Simulation summary

gas-phase reaction Al(CH3CH(CH2)CH3)2(EtCp) → Al(CH3CH(CH2)CH3)(EtCp) + CH3CH(CH2)CH3 / ωB97M-V//PBE0-D3(BJ) (remark: not checked against measurements) / ΔrH(298 K): 322.0 kJ mol⁻¹
gas-phase abstraction pathway from WOCl₄ + CH₃ to WOCl₃ + CH₃Cl / r2SCAN-D4//ωB97X-D3(BJ) (remark: the same calculation in ωB97M-V missed its lab check on transition metals' reaction enthalpies; strong spin-orbit coupling is left out) / ΔrH(298 K): -28.6 kJ mol⁻¹
gas-phase reaction AlBr2Cl → AlBrCl + Br / r2SCAN+rVV10//PBE0-D3(BJ) (remark: not checked against measurements) / ΔrH(298 K): 403.5 kJ mol⁻¹
gas-phase reaction HMe-amd → CH3NCCH2 + CH3NH2, HMe-amd: N,N'-dimethylacetamidine / ωB97M-V//PBE0-D3(BJ) (remark: not checked against measurements) / ΔrH(298 K): 149.1 kJ mol⁻¹
the gas-phase reaction Li(OtBu) → Li(OH) + Me2C=CH2 / ωB97M-V//PBE0-D3(BJ) (remark: not checked against measurements) / ΔH_rxn at 298 K: 64.6 kJ mol⁻¹ / reaction Gibbs energy, ΔrG, at T = 298 K and p = 1 bar: 16 kJ mol⁻¹ / reaction Gibbs energy, ΔrG, at T = 500 K and p = 1 bar: -18 kJ mol⁻¹ / reaction Gibbs energy, ΔrG, at T = 700 K and p = 1 bar: -52 kJ mol⁻¹
the gas-phase reaction GaH2(OEt) → GaH + EtOH / ωB97M(2)//PBE0-D3(BJ) (remark: not checked against measurements) / ΔH_rxn at 298 K: 132.9 kJ mol⁻¹
the gas-phase protolysis MoO2Br2 + HCl → MoO2BrCl + HBr / PW6B95-D3(BJ)//ωB97X-D3(BJ) (remark: the same calculation in ωB97M-V missed its lab check on transition metals' reaction enthalpies) / ΔrH(298 K): 5.8 kJ mol⁻¹
the gas-phase reaction Rh(MeCp)(chd) → Rh(cyclo[CH2CHCHCHCHCH]) + MeCpH, MeCpH: 1-methylcyclopentadiene, chd: 1,3-cyclohexadiene / RPBE//PBE0-D3(BJ) (remark: not checked against measurements; a ground state's spin is unsure) / ΔrH(298 K): 269.5 kJ mol⁻¹
gas-phase oxidative addition WCp2 + H2O → WHCp2(OH) / PBE0-D3(BJ)//ωB97X-D3(BJ) (remark: the same calculation in ωB97M-V missed its lab check on transition metals' reaction enthalpies; strong spin-orbit coupling is left out) / ΔrH(298 K): -135.2 kJ mol⁻¹
the gas-phase reaction TiCl3(OEt) → TiHCl3 + MeCHO / PBE0-D3(BJ) (remark: not checked against measurements) / ΔH_rxn at 298 K: 261.2 kJ mol⁻¹ / reaction entropy at 298 K and 1 bar: 163 J/(mol K)
gas-phase reaction cyclo[CH(CH(CH3)2)CH2CH2CH(CH3)CH2CH2] → cyclo[CH(CH3)CH2CH2CH(CHCH3)CH2CH2] + CH3 / optB88-vdW//PBE0-D3(BJ) (remark: not checked against measurements) / ΔrH(298 K): 340.4 kJ mol⁻¹
gas-phase reaction WOBr4 → WBr4 + O / optB88-vdW//PBE0-D3(BJ) (remark: not checked against measurements) / ΔrH(298 K): 636.0 kJ mol⁻¹
the gas-phase reaction SbH2(nPr) → SbH + C3H8 / CCSD(T)//PBE0-D3(BJ) (remark: not checked against measurements) / ΔH_rxn at 298 K: 64.2 kJ mol⁻¹
gas-phase reaction Rh(EtCp)(CO)2 + NH3 → Rh(NH2)(CO)2 + EtCpH / PBE0-D3(BJ) (remark: not checked against measurements) / ΔH_rxn at 298 K: 181.7 kJ mol⁻¹ / reaction entropy at 298 K and 1 bar: 40 J/(mol K)
gas-phase reaction GeH3(OMe) → GeH2 + MeOH / ωB97M(2)//PBE0-D3(BJ) (remark: not checked against measurements) / ΔH_rxn at 298 K: 176.2 kJ mol⁻¹
gas-phase silylation Rh(acac)(cod) + Si2H6 → Rh(SiH3)(cod) + SiH3OC(CH3)(CHC(CH3)(O)), acac: acetylacetonate, cod: 1,5-cyclooctadiene / PBE0-D3(BJ)//ωB97X-D3(BJ) (remark: not checked against measurements) / ΔrH(298 K): 105.7 kJ mol⁻¹
gas-phase protolysis Cu(Me-amd) + HI → CuI + HMe-amd, HMe-amd: N,N'-dimethylacetamidine, Me-amd: N,N'-dimethylacetamidinate / CCSD(T)//ωB97X-D3(BJ) (remark: the same calculation in ωB97M-V missed its lab check on transition metals' reaction enthalpies) / ΔrH(298 K): -102.1 kJ mol⁻¹
gas-phase reaction Ta((CH3)3CN)(N(CH3)2)3 → Ta(N(CH3)2)3 + (CH3)3CN / PBE0-D3(BJ) (remark: not checked against measurements; a species has a lower, rearranged form) / ΔrH(298 K): 585.5 kJ mol⁻¹ / reaction entropy at 298 K and 1 bar: 199 J/(mol K)
gas-phase reaction Al(CH3CH(CH2)CH3)Cl2 → Al(CH3)Cl2 + CH3CHCH2 / CCSD(T)//PBE0-D3(BJ) (remark: not checked against measurements) / ΔrH(298 K): 77.6 kJ mol⁻¹
gas-phase reaction La(nPr)3 → LaH(nPr)2 + propene / PBE0-D3(BJ) (remark: not checked against measurements) / ΔH_rxn at 298 K: 123.1 kJ mol⁻¹ / reaction entropy at 298 K and 1 bar: 188 J/(mol K)
gas-phase reaction MoO2Cl2 → MoO2Cl + Cl / RPBE//PBE0-D3(BJ) / ΔrH(298 K): 400.8 kJ mol⁻¹
the gas-phase reaction SiH3OCH(CH2N(CH3)2)(CH3) → CH3N(CH2)CH3 + SiH3OCHCH3 / rev-vdW-DF2//PBE0-D3(BJ) (remark: not checked against measurements) / ΔrH(298 K): 308.7 kJ mol⁻¹
gas-phase reaction Li(Me-amd) + H2O → Li(OH) + HMe-amd, Me-amd: N,N'-dimethylacetamidinato / r2SCAN-D4//PBE0-D3(BJ) (remark: not checked against measurements) / ΔH_rxn at 298 K: 38.6 kJ mol⁻¹
gas-phase reaction HCl + cyclo[OSiH2OSiH2OSiH2] → HOSiH2OSiH2OSiH2Cl, second reactant: a molecular model of a siloxane ring of three Si; surface modeled: silica / PBE0-D3(BJ)//ωB97X-D3(BJ) (remark: not checked against measurements) / ΔrH(298 K): -14.2 kJ mol⁻¹
gas-phase oxidative-addition pathway from Ni(CO)₃ + HCl to NiHCl(CO)₃ / PBE0-D3(BJ)//ωB97X-D3(BJ) (remark: the same calculation in ωB97M-V missed its lab check on transition metals' reaction enthalpies) / ΔrH(298 K): 26.7 kJ mol⁻¹
the gas-phase reaction AlMe2(OtBu) → AlMe2(OH) + Me2C=CH2 / r2SCAN-D4//PBE0-D3(BJ) (remark: not checked against measurements) / ΔH_rxn at 298 K: 59.9 kJ mol⁻¹
gas-phase reaction CH3C(CH3)NC(CH3)O → CH3C(CH3)NCO + CH3 / PBE0-D3(BJ) / ΔrH(298 K): 289.1 kJ mol⁻¹ / reaction entropy at 298 K and 1 bar: 171 J/(mol K)
gas-phase reaction ZrCp(NMe2)3 + NH3 → Zr(NH2)(NMe2)3 + CpH / PBE0-D3(BJ) (remark: not checked against measurements) / ΔH_rxn at 298 K: 93.4 kJ mol⁻¹ / reaction entropy at 298 K and 1 bar: 56 J/(mol K)
gas-phase reaction Hf(CH3O)3Cp + Si(NH2)4 → Hf(CH3O)3(NH2) + Si(NH2)3(cyclo[CHCHCHCHCH]), second reactant: a molecular model of an amino group; surface modeled: silicon nitride / r2SCAN-D4//ωB97X-D3(BJ) (remark: not checked against measurements) / ΔrH(298 K): 126.1 kJ mol⁻¹
gas-phase reaction Si3H8 → Si2H6 + SiH2 / rev-vdW-DF2//PBE0-D3(BJ) (remark: not checked against measurements) / ΔrH(298 K): 229.1 kJ mol⁻¹
insertion reaction RuOF₄ + SiH₂ → RuO(SiH₂F)F₃ in the gas phase / CCSD(T)//ωB97X-D3(BJ) (remark: the same calculation in ωB97M-V missed its lab check on transition metals' reaction enthalpies; a species has a lower, rearranged form) / ΔrH(298 K): -455.9 kJ mol⁻¹
the gas-phase reaction Rh(EtCp)(CO)2 → Rh(EtCp)(CO) + CO / RPBE//PBE0-D3(BJ) (remark: not checked against measurements; a ground state's spin is unsure) / ΔrH(298 K): 210.8 kJ mol⁻¹